Relaxed structures from a DFT study of interstitial O near the interface of SiO2 on 4H-SiC(1-100)

They can include metastable forms and reference structures, such as a clean host or a free molecule. Learned potentials proposed many of the starting structures, and made any amorphous part.

A periodic cell (C160H8O139Si224, charge +1, net moment 1 μB), relaxed in HSE06:
531
Lattice="12.3112 10.0772 0 -12.3112 10.0772 0 -0.1149 0.7693 25.09" pbc="T T T"
O -3.674 14.648 0.03
C 7.725 7.103 0.118
Si -4.674 5.163 0.195
Si 4.425 5.279 0.187
C -4.537 7.067 0.217
C -7.691 7.19 0.163
C 1.505 7.165 0.244
C 4.62 7.193 0.151
H -9.265 10.024 0.183
H 3.045 10.026 0.19
Si 4.561 15.349 0.179
Si 1.442 5.276 0.334
Si 1.553 15.366 0.341
C -1.594 17.046 0.34
C 1.495 17.256 0.252
Si -1.566 5.135 0.367
C -1.56 7.027 0.374
Si -1.387 15.155 0.374
C -6.321 14.667 1.017
Si 3.025 2.773 1.127
C -3.155 4.534 1.144
Si -9.238 7.762 1.145
Si -6.132 7.768 1.071
Si 3.056 7.762 1.145
Si 6.12 7.818 1.108
Si -6.195 12.77 1.124
Si 3.056 12.86 1.136
C 6.097 14.65 1.065
Si -0.018 2.64 1.177
Si -3.115 2.692 1.243
C -0.029 4.524 1.204
C 2.986 4.667 1.206
Si -3.083 7.743 1.222
Si -0.017 7.742 1.194
Si 9.205 7.756 1.229
C -9.257 9.628 1.208
C -3.092 9.634 1.209
C -0.043 9.613 1.212
C 3.061 9.624 1.212
C 9.191 9.634 1.19
C -6.125 9.654 1.17
C 6.173 9.672 1.175
Si 0.042 12.695 1.193
Si 6.112 12.77 1.155
C -2.889 14.501 1.218
C 0.115 14.591 1.222
C 3.089 14.753 1.202
Si -0.021 17.834 1.198
C -0.079 19.702 1.207
Si -3.019 12.668 1.294
C 1.531 2.076 2.039
Si -7.702 10.28 2.028
Si 4.595 10.289 2.046
C -7.743 12.18 1.997
C 4.572 12.179 2.02
C -1.565 2.067 2.089
Si -1.546 10.218 2.127
Si -10.803 10.263 2.054
Si -4.628 10.26 2.101
Si 1.522 10.257 2.066
Si 7.672 10.271 2.111
Si 10.727 10.255 2.114
C -1.484 12.092 2.128
C 1.576 12.146 2.057
C -4.649 12.169 2.064
C 7.646 12.158 2.08
Si -6.186 5.215 2.886
Si -3.124 5.203 2.931
Si 6.108 5.222 2.852
C -6.152 7.114 2.865
C 3.062 7.132 2.925
C 6.155 7.122 2.858
Si -3.105 15.281 2.934
C -0.025 17.168 2.944
C 3.064 17.212 2.927
Si -0.029 5.191 2.969
Si 3.037 5.244 2.963
C -3.093 7.096 2.967
C -0.017 7.089 2.954
Si 0.009 15.265 2.974
Si 3.071 15.324 2.965
C -3.108 17.177 2.951
Si -1.564 2.696 3.849
Si 1.519 2.699 3.824
C -4.658 4.588 3.812
C -1.581 4.581 3.832
C 4.594 4.6 3.795
Si -4.637 7.731 3.823
Si 1.518 7.739 3.837
Si 7.666 7.739 3.83
Si -7.696 7.751 3.793
Si 4.6 7.753 3.799
C -10.805 9.628 3.826
C -7.705 9.639 3.807
C 1.515 9.625 3.838
C 4.605 9.638 3.815
Si -7.729 12.784 3.793
Si -4.646 12.78 3.827
Si 1.537 12.775 3.836
Si 4.586 12.786 3.814
Si 7.662 12.781 3.842
C -4.665 14.672 3.78
C -1.558 14.654 3.821
C 4.604 14.675 3.819
Si -1.554 17.804 3.849
Si 1.524 17.82 3.832
C 1.512 4.588 3.856
Si -1.553 7.715 3.856
C -4.63 9.621 3.853
C -1.558 9.598 3.878
C 7.675 9.621 3.856
C 10.74 9.611 3.862
Si -1.538 12.761 3.861
C 1.54 14.667 3.864
Si -0.023 0.179 4.73
C -0.023 2.074 4.715
Si -9.253 10.258 4.701
Si -6.176 10.262 4.711
Si -3.095 10.251 4.741
Si -0.016 10.251 4.74
Si 3.058 10.258 4.715
Si 6.131 10.264 4.721
Si 9.21 10.256 4.746
C -0.004 12.15 4.731
C -9.256 12.154 4.695
C -6.187 12.157 4.684
C -3.097 12.152 4.717
C 3.063 12.152 4.714
C 6.124 12.154 4.699
C 9.207 12.15 4.725
Si -4.645 5.223 5.595
Si -1.571 5.217 5.61
Si 1.508 5.22 5.627
Si 4.594 5.222 5.58
C -7.707 7.122 5.576
C -4.637 7.114 5.595
C -1.558 7.104 5.622
C 1.517 7.114 5.615
C 4.603 7.119 5.575
C 7.671 7.114 5.591
Si -4.65 15.299 5.579
Si -1.562 15.293 5.603
Si 1.52 15.299 5.632
Si 4.599 15.303 5.595
C -1.561 17.184 5.61
C 1.516 17.193 5.609
Si -0.03 2.702 6.489
C -3.104 4.59 6.489
C -0.039 4.59 6.504
C 3.06 4.592 6.492
Si -6.172 7.743 6.477
Si -3.098 7.739 6.497
Si -0.026 7.736 6.513
Si 3.062 7.737 6.489
Si 6.137 7.742 6.478
C -9.259 9.628 6.476
C -6.174 9.631 6.479
C -3.091 9.628 6.506
C -0.022 9.623 6.507
C 3.054 9.626 6.486
C 6.137 9.628 6.484
C 9.218 9.626 6.507
Si -9.262 12.778 6.469
Si -6.18 12.777 6.455
Si -3.095 12.778 6.492
Si -0.022 12.779 6.497
Si 3.053 12.78 6.483
Si 6.132 12.78 6.467
Si 9.214 12.779 6.499
C -6.185 14.666 6.456
C -3.103 14.668 6.472
C -0.033 14.669 6.503
C 3.064 14.671 6.504
C 6.128 14.666 6.471
Si -3.099 17.816 6.494
Si -0.025 17.815 6.506
Si 3.065 17.817 6.485
C -0.026 19.702 6.498
C -7.716 12.152 7.319
C -4.642 12.154 7.347
C 4.597 12.152 7.33
C -1.556 2.084 7.396
C 1.503 2.075 7.353
Si -10.799 10.259 7.374
Si -7.717 10.258 7.352
Si -4.634 10.261 7.371
Si -1.555 10.263 7.399
Si 1.514 10.259 7.383
Si 4.595 10.258 7.36
Si 7.676 10.261 7.375
Si 10.756 10.263 7.398
C -1.555 12.162 7.395
C 1.508 12.153 7.364
C 7.669 12.153 7.355
C -6.164 7.116 8.243
C 6.147 7.114 8.241
Si -6.186 15.299 8.229
Si 6.127 15.301 8.239
Si -3.1 5.226 8.268
Si -0.048 5.222 8.287
Si 3.058 5.22 8.281
C -3.098 7.118 8.269
C -0.034 7.114 8.292
C 3.065 7.114 8.27
Si -3.1 15.302 8.258
Si -0.046 15.301 8.285
Si 3.06 15.299 8.288
C -3.098 17.195 8.264
C -0.035 17.193 8.286
C 3.065 17.193 8.268
Si 1.491 2.695 9.123
C -4.652 4.594 9.097
C 1.493 4.585 9.145
Si -7.686 7.731 9.141
Si 4.625 7.73 9.142
Si 7.678 7.747 9.148
C -10.806 9.628 9.15
C -7.712 9.615 9.115
C -4.627 9.633 9.14
C 4.601 9.613 9.119
C 7.684 9.631 9.141
Si -7.714 12.78 9.073
Si -4.644 12.783 9.116
Si 1.493 12.773 9.13
Si 4.599 12.781 9.082
Si 7.667 12.784 9.123
C -4.652 14.671 9.087
C 1.493 14.664 9.148
Si -1.556 2.711 9.185
C -1.582 4.603 9.212
C 4.612 4.592 9.159
Si -4.633 7.748 9.15
Si -1.579 7.746 9.186
Si 1.516 7.74 9.155
C -1.552 9.636 9.173
C 1.506 9.627 9.156
C 10.76 9.635 9.172
Si -1.556 12.789 9.184
C -1.583 14.681 9.206
C 4.613 14.67 9.168
Si -1.578 17.824 9.182
Si 1.516 17.819 9.151
C -9.254 12.122 9.902
C -6.198 12.146 9.948
C 3.058 12.122 9.908
Si -9.247 10.226 10.002
Si 3.066 10.226 10.005
Si -6.179 10.264 9.986
Si -3.092 10.274 10.042
Si 6.132 10.264 9.989
Si 9.22 10.274 10.041
C 6.114 12.146 9.955
C -3.113 12.157 10.013
C 9.199 12.157 10.016
C -0.01 2.095 10.1
Si -0.022 10.269 10.081
C -0.012 12.174 10.102
Si -0.018 20.346 10.08
Si -4.662 5.235 10.843
Si -4.663 15.311 10.835
Si 1.484 5.234 10.912
C -7.644 7.114 10.923
C -4.63 7.135 10.931
C 1.52 7.125 10.929
C 4.668 7.113 10.923
C 7.682 7.133 10.928
Si 1.483 15.312 10.914
C 1.519 17.202 10.926
Si 4.65 5.219 10.972
Si -1.595 5.257 11.018
C -1.601 7.15 10.99
Si -1.595 15.334 11.014
Si 4.651 15.298 10.979
C -1.6 17.227 10.985
Si -9.273 12.776 11.599
Si 3.039 12.778 11.604
C 3.036 4.587 11.731
C -6.171 9.681 11.749
Si -6.242 12.754 11.701
Si 6.07 12.754 11.707
C 3.035 14.665 11.734
C -3.192 4.566 11.781
Si 3.113 7.696 11.768
Si -6.135 7.807 11.822
Si -0.031 7.762 11.804
Si 6.178 7.807 11.822
C -9.234 9.569 11.783
C 3.078 9.569 11.782
C -3.089 9.699 11.83
C 6.14 9.68 11.752
C 9.223 9.697 11.826
Si -3.102 12.765 11.784
Si 9.211 12.765 11.787
C -6.104 14.627 11.842
C -3.193 14.644 11.775
C 6.208 14.627 11.849
Si -0.03 17.838 11.802
Si 3.111 17.774 11.766
Si -0.01 2.752 11.915
C -0.044 4.648 11.919
Si -3.138 7.822 11.869
C -0.022 9.626 11.872
Si -0.012 12.831 11.916
C -0.046 14.726 11.918
Si -3.137 17.898 11.864
C -0.015 19.702 11.874
C 1.617 2.053 12.64
Si -7.718 10.281 12.639
Si 4.593 10.282 12.641
C 1.616 12.13 12.641
C -7.795 12.17 12.578
C -4.707 12.203 12.625
C 4.517 12.171 12.583
C 7.606 12.202 12.627
C -1.572 2.088 12.702
Si -10.738 10.224 12.679
Si 1.568 10.225 12.666
Si -4.663 10.337 12.659
Si 7.651 10.336 12.658
C -1.575 12.169 12.702
Si -1.55 10.298 12.784
Si 10.765 10.294 12.777
O -3.619 4.944 13.133
O -3.621 15.023 13.127
O 3.285 6.923 13.218
O 3.279 17.002 13.217
O -0.078 7.101 13.302
O -0.078 17.177 13.3
Si 2.987 5.335 13.435
O -5.93 7.507 13.448
O 6.387 7.508 13.448
Si 2.983 15.413 13.438
O -3.346 7.572 13.498
Si -5.161 14.527 13.507
Si 7.153 14.523 13.513
O -3.34 17.647 13.493
Si 0.08 5.506 13.606
Si 0.077 15.583 13.607
H -1.638 2.475 13.727
H -1.643 12.557 13.726
O 2.122 2.529 13.919
O 2.122 12.598 13.923
O -4.999 12.916 13.861
O 7.316 12.911 13.865
H -7.678 9.83 14.043
H 4.63 9.829 14.046
Si -8.55 12.858 14.111
Si 3.76 12.859 14.115
O 1.562 5.25 14.177
O -10.575 9.726 14.21
O -4.706 9.732 14.172
O 1.712 9.703 14.186
O 7.612 9.732 14.171
O 1.559 15.326 14.178
O 3.998 4.405 14.308
Si -4.662 8.106 14.321
Si 7.658 8.107 14.318
O 10.825 9.833 14.347
O 3.994 14.484 14.311
O -1.494 9.853 14.36
O -5.687 5.116 14.848
O -0.924 5.086 14.795
O -5.688 15.203 14.841
O -0.925 15.165 14.799
O -8.124 12.172 15.482
O 4.19 12.181 15.488
Si 1.744 9.02 15.64
O 2.771 7.762 15.74
O 2.798 17.835 15.739
Si 1.769 19.093 15.658
O -4.673 7.835 15.913
O 7.658 7.841 15.911
Si -1.142 9.44 15.891
Si -1.117 19.509 15.875
O 0.221 8.557 15.959
O 0.243 18.623 15.952
Si -0.98 4.703 16.365
O 5.052 6.433 16.445
Si -0.987 14.769 16.365
Si 6.102 15.249 16.373
Si -6.225 15.262 16.36
O -1.313 3.123 16.474
O -7.234 6.426 16.459
O -1.311 13.188 16.46
O -2.376 8.699 16.59
O -2.346 18.778 16.592
O -10.02 10.113 16.743
O 2.275 10.152 16.679
Si -8.324 7.541 16.831
Si 3.962 7.546 16.829
O -0.832 10.713 16.817
O 11.518 10.723 16.767
Si -8.118 12.93 16.913
Si 4.183 12.937 16.919
O -6.837 13.886 16.947
O 5.467 13.887 16.966
O 2.947 3.862 17.107
O 0.448 4.947 17.126
O -2.182 5.49 17.081
O -7.684 9.036 17.094
O 4.59 9.045 17.105
O 2.931 13.94 17.112
O 0.431 15.013 17.145
O -2.202 15.545 17.072
O -4.882 5.27 17.239
Si -3.824 8.375 17.222
Si 8.512 8.381 17.215
O -4.911 15.389 17.239
Si -0.626 2.05 17.467
Si -0.645 12.13 17.485
O 0.917 2.446 17.721
Si -8.715 10.164 17.713
Si 3.547 10.184 17.686
O 0.904 12.511 17.733
Si 1.521 3.944 17.836
O -4.555 9.658 17.948
O 7.79 9.677 17.928
O -8.124 11.66 17.923
O 4.163 11.664 17.925
Si 1.508 14.009 17.85
Si -3.516 5.562 17.992
Si -3.533 15.642 17.983
O 3.225 7.121 18.213
O 3.247 17.202 18.217
O -3.658 7.166 18.322
O -3.636 17.25 18.316
O -1.293 2.115 18.929
O -1.316 12.255 18.943
O -3.419 4.413 19.147
O 3.054 9.64 19.131
O -3.461 14.476 19.126
O -9.119 9.616 19.186
O 1.78 4.36 19.374
O 1.773 14.413 19.391
Si 3.238 8.077 19.521
Si -4.339 10.229 19.482
Si 7.996 10.27 19.455
Si -8.986 8.038 19.552
O -2.772 9.822 19.646
O 9.549 9.818 19.649
O -4.478 11.892 19.747
O 7.879 11.924 19.73
O 4.708 7.92 20.149
O -7.517 7.778 20.159
Si -3.828 13.36 20.273
Si 8.546 13.371 20.294
O 2.004 7.647 20.435
O -0.674 8.204 20.396
O 6.94 9.44 20.418
O -0.624 18.265 20.353
Si -1.062 2.171 20.527
O -5.342 9.342 20.453
Si -1.102 12.293 20.546
O 2.072 17.729 20.47
Si -1.663 19.464 20.742
Si -1.696 9.422 20.774
Si 1.161 4.361 20.862
Si 1.175 14.433 20.888
O 0.164 3.098 21.002
O 6.907 6.796 20.97
Si 6.051 8.18 20.979
O 0.126 13.214 21.042
O -2.434 2.815 21.084
O 0.346 5.758 21.054
Si 0.557 7.367 21.075
Si -6.22 8.087 21.061
O 11.487 10.736 21.075
O -0.853 10.779 21.075
O -2.492 12.928 21.086
O 0.392 15.85 21.078
Si 0.608 17.454 21.074
O -5.384 6.705 21.247
O -4.677 14.303 21.344
O 7.767 14.289 21.422
O 2.376 4.157 21.949
O 9.667 8.912 21.935
O -2.68 9.01 21.98
O 2.408 14.22 21.959
Si -4.739 15.799 21.985
Si -4.523 5.669 22.161
O -3.084 6.445 22.358
O -3.28 16.461 22.397
O -6.826 8.358 22.529
O 5.531 8.371 22.504
O 0.623 7.889 22.592
O 0.609 18.002 22.588
Si -2.994 17.918 23.039
Si -2.953 7.902 23.085
O 2.952 8.944 23.116
O -9.368 8.981 23.143
O -5.573 15.82 23.393
Si 2.664 4.502 23.498
Si 2.755 14.584 23.497
Si -7.825 8.938 23.626
Si 4.492 8.929 23.594
O -4.995 5.478 23.718
Si 1.421 8.779 23.65
O -11.543 10.304 23.712
O 0.802 10.295 23.708
Si 1.417 18.876 23.657
O 3.971 5.464 23.766
O -7.323 10.497 23.757
O 4.974 10.491 23.753
O 4.112 15.485 23.764
O 1.365 5.376 23.939
O -4.317 8.243 23.94
O 8.014 8.345 23.947
O -1.781 10.911 23.919
O 10.49 10.913 23.916
O -4.631 10.976 23.889
O 7.645 10.988 23.879
O 1.492 15.517 23.927
H -1.625 5.486 24.047
O -1.675 8.109 24.064
H -1.486 15.5 24.057
O -1.742 18.109 24.061
Si -0.332 1.032 24.582
O 2.842 3.261 24.571
Si -0.298 11.097 24.589
Si -6.111 11.191 24.566
Si -3.202 11.249 24.629
Si 6.17 11.207 24.565
Si 9.071 11.279 24.616
O 2.869 13.344 24.581
O -6.321 12.804 24.741
O -0.107 2.645 24.788
O -0.059 12.712 24.8
O 5.961 12.809 24.764
O 9.096 12.893 24.836
O -3.146 12.857 24.868
Si -5.208 16.127 24.939
